Calculated properties

- Ca₂Ir₂Ga₃ intermetallic (C2/m, #12): DFT-r2SCAN hyperbolic bandwidth 0.00 eV, average interband contribution to Im(ε) in the 800–2500 nm range 32
- tin niobium sulfide (SnNb₃S₆) (P6₃22, #182): DFT-r2SCAN hyperbolic bandwidth 0.41 eV, average interband contribution to Im(ε) in the 800–2500 nm range 2.2
- TaP₂Se₆ (R3, #146): r2SCAN+rVV10 hyperbolic bandwidth 0.00 eV, average interband contribution to Im(ε) in the 800–2500 nm range 7.2
- Rh₄AgGa₅ intermetallic (P4/mmm, #123): DFT-r2SCAN hyperbolic bandwidth 0.00 eV, average interband contribution to Im(ε) in the 800–2500 nm range 40
- La2Pt5Si (Imm2): DFT-r2SCAN hyperbolic bandwidth 0.20 eV, average interband contribution to Im(ε) in the 800–2500 nm range 34
- titanium tin phosphide (Ti₆Sn₂P) (P6̄2m, #189): DFT-r2SCAN hyperbolic bandwidth 0.00 eV, average interband contribution to Im(ε) in the 800–2500 nm range 41
- Fe₆NiPt intermetallic (Cmmm, #65): DFT-r2SCAN hyperbolic bandwidth 0.00 eV, average interband contribution to Im(ε) in the 800–2500 nm range 41
- nickel gallium silicide (Ni₈GaSi₂) (C2/m, #12): DFT-r2SCAN hyperbolic bandwidth 0.00 eV, average interband contribution to Im(ε) in the 800–2500 nm range 38
- Sc₄Mg₅Hf intermetallic (P4/mmm, #123): DFT-r2SCAN hyperbolic bandwidth 0.00 eV, average interband contribution to Im(ε) in the 800–2500 nm range 24
- Cu₃Ga₂ intermetallic (C2/m, #12): DFT-r2SCAN hyperbolic bandwidth 0.00 eV, average interband contribution to Im(ε) in the 800–2500 nm range 33
- Sr₂Pd₃ZnSn₄ intermetallic (P4̄m2, #115): DFT-r2SCAN hyperbolic bandwidth 0.00 eV, average interband contribution to Im(ε) in the 800–2500 nm range 28
- SrAg10Ga2 (Fmmm): DFT-r2SCAN hyperbolic bandwidth 0.00 eV, average interband contribution to Im(ε) in the 800–2500 nm range 54
- potassium strontium telluride (K₈SrTe₆) (I4̄2m, #121): r2SCAN+rVV10 hyperbolic bandwidth 1.50 eV, average interband contribution to Im(ε) in the 800–2500 nm range 0.27
- Sc5AsS5 (C2/m): DFT-r2SCAN hyperbolic bandwidth 0.00 eV, average interband contribution to Im(ε) in the 800–2500 nm range 5.9
- Rh₆Zn₅Al intermetallic (Cmmm, #65): DFT-r2SCAN hyperbolic bandwidth 0.00 eV, average interband contribution to Im(ε) in the 800–2500 nm range 14
- LaRhZn3 (P21/m): DFT-r2SCAN hyperbolic bandwidth 0.00 eV, average interband contribution to Im(ε) in the 800–2500 nm range 37
- La₄Co₂Cu intermetallic (Cmcm, #63): DFT-r2SCAN hyperbolic bandwidth 0.00 eV, average interband contribution to Im(ε) in the 800–2500 nm range 48
- Mg₂Ag₂Au intermetallic (C2/m, #12): DFT-r2SCAN hyperbolic bandwidth 0.00 eV, average interband contribution to Im(ε) in the 800–2500 nm range 34
- PtSbSe₄ (C2/m, #12): r2SCAN+rVV10 hyperbolic bandwidth 0.00 eV, average interband contribution to Im(ε) in the 800–2500 nm range 7.6
- Ti₂Ta₂Nb₃ intermetallic (C2/m, #12): DFT-r2SCAN hyperbolic bandwidth 0.00 eV, average interband contribution to Im(ε) in the 800–2500 nm range 58
- LuAuIn (P-62m): DFT-r2SCAN hyperbolic bandwidth 0.26 eV, average interband contribution to Im(ε) in the 800–2500 nm range 26
- CaAuInAl intermetallic (Amm2, #38): DFT-r2SCAN hyperbolic bandwidth 0.00 eV, average interband contribution to Im(ε) in the 800–2500 nm range 25
- Sr2MgIr (R3m): r2SCAN+rVV10 hyperbolic bandwidth 0.00 eV, average interband contribution to Im(ε) in the 800–2500 nm range 19
- CaPt₂GeSi (P4/nmm, #129): DFT-r2SCAN hyperbolic bandwidth 0.00 eV, average interband contribution to Im(ε) in the 800–2500 nm range 40
- LaCuGaAl2 (Imm2): DFT-r2SCAN hyperbolic bandwidth 0.00 eV, average interband contribution to Im(ε) in the 800–2500 nm range 36
- SrPdAl₃ intermetallic (Pnma, #62): DFT-r2SCAN hyperbolic bandwidth 0.00 eV, average interband contribution to Im(ε) in the 800–2500 nm range 38
- Zr5Sb3Se (P63/mcm): DFT-r2SCAN hyperbolic bandwidth 0.00 eV, average interband contribution to Im(ε) in the 800–2500 nm range 39
- Ba₂Ag₅In₅ intermetallic (Amm2, #38): DFT-r2SCAN hyperbolic bandwidth 0.00 eV, average interband contribution to Im(ε) in the 800–2500 nm range 41
- Ti₂Ta₂Pt intermetallic (I4/mmm, #139): DFT-r2SCAN hyperbolic bandwidth 0.00 eV, average interband contribution to Im(ε) in the 800–2500 nm range 52
- Ba₂Ag₃Zn intermetallic (Fmmm, #69): DFT-r2SCAN hyperbolic bandwidth 0.00 eV, average interband contribution to Im(ε) in the 800–2500 nm range 24
- Zr₄PdSn intermetallic (P4/mcc, #124): DFT-r2SCAN hyperbolic bandwidth 0.00 eV, average interband contribution to Im(ε) in the 800–2500 nm range 43
- ZnGa3Al2 (P-1): DFT-r2SCAN hyperbolic bandwidth 0.00 eV, average interband contribution to Im(ε) in the 800–2500 nm range 79